Calculated properties

[r2SCAN] BaSi(PO4)2 (C2/m), (11-2) surface: γ_surf = 0.68 J/m2
[r2SCAN+rVV10] YBeSi2 (131) (Cmcm): γ_surf = 0.95 J/m2
[r2SCAN] B2 FeCo (Pm-3m), (100) surface: γ_surf = 2.97 J/m2
[r2SCAN] Bi3Pt3O11 (Pn-3), (111) surface: γ_surf = 1.46 J/m2
[r2SCAN+rVV10] LiLuMg12Se13S (P3m1), (0001) surface (remark: may be polar): γ_surf = 0.40 J/m2
[r2SCAN+rVV10] Li3TaTe4 (100) (P-43m): γ_surf = 0.27 J/m2
[r2SCAN+U] CuAmO2 (0001) (P63/mmc): γ_surf = 0.90 J/m2
[r2SCAN] CoPtP4 (001) (P21/c), non-spin-polarized: γ_surf = 1.25 J/m2